Formula; System; Theory; Remark; QCC C_Q for Zn-67 [MHz]; EFG asymmetry parameter η
amorphous In-Zn mixed oxide with a molar In-to-Zn ratio of 1:5; "Zn atom (bonded to 4 O; to 5 O without the defect; 2.08 Å from the defect) at an O vacancy (charge 0; the missing O was bonded to 4 Zn; nearest metals Zn at 1.7 Å, Zn at 1.8 Å, Zn at 1.9 Å, Zn at 2.1 Å and Zn at 3.2 Å)"; r²SCAN; "such values missed their lab check; a learned potential made the glass; it may ionize in a larger cell"; -8.7; 0.48